Calculations on Nb4Al2BC (P312) with MACE-MPA-0 (machine-learned potential) yield a lowest Γ-point phonon frequency excluding acoustic modes (imaginary reported as negative) of 73.02 cm-1.
With DFT-PBEsol, we obtain for YNi4GaAl2 (R-3m) a lowest Γ-point phonon frequency excluding acoustic modes (imaginary reported as negative) of 105.3 cm-1.
With MACE-MPA-0 (machine-learned potential), we obtain for Y4AuZn (P4/mmm) a lowest Γ-point phonon frequency excluding acoustic modes (imaginary reported as negative) of 47.20 cm-1.
With MACE-MPA-0 (machine-learned potential), we obtain for ZrRu3Ge2Si2 (Pm) a lowest Γ-point phonon frequency excluding acoustic modes (imaginary reported as negative) of 84.50 cm-1.
Calculations on UPt2In (Fm-3m) with MACE-MPA-0 (machine-learned potential) (remark: not the ground state) yield a lowest Γ-point phonon frequency excluding acoustic modes (imaginary reported as negative) of 36.45 cm-1.
Calculations on GeHfO3 (R3m) with MACE-MPA-0 (machine-learned potential) yield a lowest Γ-point phonon frequency excluding acoustic modes (imaginary reported as negative) of 151.3 cm-1.
With EAM (force field), we obtain for Pd4Ag5 (Immm) a lowest Γ-point phonon frequency excluding acoustic modes (imaginary reported as negative) of 61.48 cm-1.
Calculations on Pd2SSe (P-4m2) with SevenNet-0 (machine-learned potential) yield a lowest Γ-point phonon frequency excluding acoustic modes (imaginary reported as negative) of 75.53 cm-1.
Calculations on C20H18N4 (P-1) with rVV10 yield a lowest Γ-point phonon frequency excluding acoustic modes (imaginary reported as negative) of 61.28 cm-1.
With MACE-MPA-0 (machine-learned potential), we obtain for Na2Li2HfS2O2 (C2/m) a lowest Γ-point phonon frequency excluding acoustic modes (imaginary reported as negative) of -134.8 cm-1.
Calculations on MoFeIr2 (P4/mmm) with DFT-r2SCAN yield a lowest Γ-point phonon frequency excluding acoustic modes (imaginary reported as negative) of 94.49 cm-1.
With DFT-PBEsol, we obtain for VRhCoIr (Pmmm) a lowest Γ-point phonon frequency excluding acoustic modes (imaginary reported as negative) of 133.9 cm-1.